Computed values

r²SCAN on r²SCAN+rVV10 geometries gives one N2 molecule in organosilicate glass (SiCOH) with one methyl group to three Si (modelled as Si30C10O55H30) (at one cell's bottleneck, centred 1.34 Å from the nearest atom of the undisturbed glass, closest contact N to H 2.47 Å) (remark: not checked against measurements; the glass is a bond-switching model) a permeation activation energy E$_P$ (maximum along the most favorable pathway through the glass, measured from the free gas) of 0.74 eV.
rev-vdW-DF2 predicts that the reaction C2H2* → 2 CH* on Al-terminated θ-CuAl2(001) (remark: this method missed its lab check; the surface itself rearranges) has a forward activation barrier from the adsorbed reactant of 1.23 eV and an energy of the activated complex relative to the reactant in the gas phase of -0.99 eV.
rev-vdW-DF2 gives C atom adsorbed on Ru(0001) at a F precoverage of 11.8 nm⁻² (1.02 nm² cell) a net Bader charge of the adsorbate of -0.47 e, a work function change upon adsorption, ΔΦ of 0.12 eV and a harmonic ν$_{max}$ of the adsorbate of 567 cm^-1.
ωB97M-V//ωB97X-D3(BJ) predicts that Br⁻ formation from gas-phase HfBr$_4$⁻ by neutral loss of HfBr$_3$ (remark: not checked against measurements) has a ΔE$_{diss}$(0 K) of 2.58 eV.
r²SCAN predicts that an O atom (bonded to 2 In and 1 Ga; 2.47 Å from the defect) at interstitial H (charge -1; as a hydroxyl; nearest metals Zn at 2.5 Å, Zn at 2.5 Å, In at 2.6 Å, Ga at 2.7 Å and Ga at 2.9 Å) in reduced-density amorphous InGaZnO$_4$ (ρ = 5.53 g cm⁻³) (remark: not checked against measurements; a learned potential made the glass; metals trap two of the electrons, and in HSE06 such forms are almost never as stable as charge +1; without the cell's charged background, about 0.2 eV higher per unit of positive charge; with the core hole its sign may differ) has an O 1s BE shift (initial state only) vs. mean O BE of the defect-free film of -0.38 eV and an initial-state ΔBE(O 1s) vs. the same atom without the defect of -0.27 eV.
r²SCAN with HSE06 band edges predicts that interstitial Al in rutile MgF2 in P42/mnm (remark: a lower state may be missing; an unsure finite-size correction; the host's gap may be too narrow) has a trap level E$_t$ − E$_v$ (+1/+3) of 6.46 eV and a trap depth E$_c$ − E$_t$ (+1/+3) of 3.01 eV.
HSE06 predicts that a $\mathrm{Ga_{Al}}$ center in sapphire (alumina) (charge +1, spin 1/2, about C1 symmetry, nucleus: O with 3 Al at 1.85 to 2.03 Å, with the most spin) has a p-projected spin magnetization within the atom's PAW sphere of 0.497 electrons.
ωB97M-V//r²SCAN+rVV10 gives Si$_2$Cl$_6$/bixbyite-Y$_2$O$_3$(111) (clean surface) (coverage 0.52 per nm², intact) (remark: not checked against measurements; at best metastable, as a reacted form is lower in r2SCAN+rVV10) a ΔE$_{ads}$ (negative means binding) of -2.56 eV.
r²SCAN gives ZrO$_2$ (polar orthorhombic, No. 29) doped with Sc and Nb on 12.5% and 12.5% of the cation sites respectively (stress-free, one quasi-random Zr24Sc4Nb4O64 cell, single domain, axis 1 the long one and 3 along the polarization as counted from fluorite) (remark: not checked against measurements) a stress-form piezoelectric constant (e33) of -1.64 C/m2, a stress-form piezoelectric constant (e31) of -2.74 C/m2, a stress-form piezoelectric constant (e32) of -2.21 C/m2, a stress-form piezoelectric constant (e15) of -0.46 C/m2 and a stress-form piezoelectric constant (e24) of 0.76 C/m2.
HSE06 ΔSCF on r²SCAN geometries predicts that an O atom (neighbours Zn at 1.96 Å (which has 4 O), Zn at 2.07 Å (4 O), In at 2.08 Å (5 O), In at 2.15 Å (5 O); 2.89 Å from the defect) at interstitial H (charge -1; as H on metal; nearest metals Ga at 1.6 Å, Zn at 2.1 Å, Zn at 3.0 Å, In at 3.2 Å and Zn at 3.3 Å) in amorphous In-Ga-Zn oxide (In:Ga:Zn = 1:1:2) (remark: not checked against measurements; a learned potential made the glass; usually not the lowest form at this charge; includes a lasting rearrangement of the glass; without the cell's charged background, about 0.2 eV higher per unit of positive charge) has an O 1s chemical shift in binding energy, referenced to the average of all O sites in the defect-free film of 0.10 eV.
r²SCAN gives a Zn atom (bonded to 5 O; 3.57 Å from the defect) at interstitial H (charge +1; as a hydroxyl; nearest metals Zn at 2.3 Å, Zn at 2.4 Å, Ga at 2.5 Å, Zn at 2.5 Å and Zn at 2.6 Å) in amorphous gallium zinc oxide with an atomic Ga:Zn ratio of 1:2 (remark: such values missed their lab check; a learned potential made the glass; the sign means little, as η is near 1) a ⁶⁷Zn quadrupolar coupling constant C_Q of 11.7 MHz and an EFG tensor asymmetry of 0.93.
scalar-relativistic CCSD(T) predicts that a pair of neutral He and Cr atoms in vacuum (lowest electronic state found, relative to the separate atoms) (remark: not checked against measurements) has an interatomic potential energy U(r) at r = 0.3 Å of 492.7 eV, an interatomic potential energy U(r) at r = 0.35 Å of 336.6 eV, an interatomic potential energy U(r) at r = 0.4 Å of 236.4 eV, an interatomic potential energy U(r) at r = 0.45 Å of 170.7 eV, an interatomic potential energy U(r) at r = 0.5 Å of 126.5 eV and an interatomic potential energy U(r) at r = 0.6 Å of 74.67 eV.
RPBE//rev-vdW-DF2 predicts that CH$_2$NH$_2$(ads) → CH$_2$NH(ads) + H(ads) on Si-terminated Mo$_3$Si(110) (remark: not checked against measurements) has a reaction energy for separately adsorbed reactants and products of 0.54 eV.
RPBE//rev-vdW-DF2 predicts that loss of the cyclic CCHCHCHCH ligand from adsorbed Ir(cyclo-CCHCHCHCH) to the Ir(111) surface, leaving Ir* (remark: this method puts whole depositions too far uphill) has a reaction energy for separately adsorbed reactants and products of 0.55 eV.
a collision-limit estimate on r²SCAN-D4//PBE0-D3(BJ) predicts that the gas-phase reaction SiF3(OH) → SiF3 + OH (remark: not checked against measurements) has an upper bound on log10(k∞/s⁻¹) at 200 °C of -43.5, an upper bound on log10(k∞/s⁻¹) at 300 °C of -32.8 and an upper bound on log10(k∞/s⁻¹) at 400 °C of -25.3.
transition-state theory on HSE06-D3(BJ)//r²SCAN+rVV10 predicts that the reaction O-SiMe3* + HfCl4 → O-HfCl3* + SiMe3Cl (inhibitor's displacement; following O-H* + SiMe3(NMe2) → O-SiMe3* + HNMe2; the grafted Si is bonded to one O of the surface) on α-cristobalite SiO$_2$(101) with single silanols (one OH per surface Si) at 4.9 per nm² (1.63 nm² cell) (remark: not checked against measurements) has a lg(r/s⁻¹) per free surface site, gas → TS, 1 Torr, 200 °C of -11.2, a lg(r/s⁻¹) per free surface site, gas → TS, 1 Torr, 300 °C of -9.3, a lg(r/s⁻¹) per free surface site, gas → TS, 1 Torr, 400 °C of -8.0, a log10 of the rate constant in s⁻¹ from the adsorbed state at 100 °C of -16.8, a log10 of the rate constant in s⁻¹ from the adsorbed state at 200 °C of -10.8 and a log10 of the rate constant in s⁻¹ from the adsorbed state at 300 °C of -6.9.